Calculated properties

We ran HSE06-D3(BJ)//r²SCAN+rVV10 on the etch step (*Si)3Si• + CH2F2(g) → (*Si)3SiF + CH2F(g) (the dangling bond taking F from CH2F2) on (111) surface of silicon with every outermost atom terminated by a single hydrogen atom (1.15 nm² cell) (remark: its k-points omit Γ, so the gap may be too wide) and found that its position of the slab's lowest empty electronic level after the step and loss of any gaseous product (vacuum level set to zero) is -3.66 eV.
We ran HSE06-D3(BJ)//r²SCAN+rVV10 on the etch step (*Ge)(*GeH)(*Si)Si(OH) + H2O(g) + H2O(g) → (*Ge)(*GeH)Si(OH)2 + *SiH + H2O(g) (H2O breaking the Si-Si back bond, with a second H2O as the proton's relay) on Si0.5Ge0.5(100), with OH on each dimer's Si and H on its Ge, on alternate sides of the row (at the Si that starts bonded to O at 1.66, Si at 2.36, Ge at 2.40 and Ge at 2.47 Å, whose 2.36 Å bond breaks, 1.22 nm² cell) (remark: its k-points omit Γ, so the gap may be too wide; one random arrangement of the alloy) and found that its position of the slab's lowest empty electronic level after the step and loss of any gaseous product (vacuum level set to zero) is -2.77 eV.
When the etch step (*Ge)(*GeH)2GeH + HBr(g) → (*Ge)(*GeH)2GeBr + H2(g) (HBr replacing H) on (110) surface of germanium with every outermost atom terminated by a single hydrogen atom (1.36 nm² cell) is calculated with r²SCAN+rVV10 (remark: its k-points omit Γ, so the gap may be too wide), the position of the slab's lowest empty electronic level after the step and loss of any gaseous product (vacuum level set to zero) is -3.10 eV.
We ran HSE06-D3(BJ)//r²SCAN+rVV10 on the reaction O-H* + NbF5 → O-NbF4* + HF (first ligand exchange) on α-cristobalite SiO2(101) with 4.9 single silanols per nm² (1.63 nm² cell) and found that its slab ε_LUMO referenced to the vacuum level (after the step, any evolved gas removed) is -3.82 eV.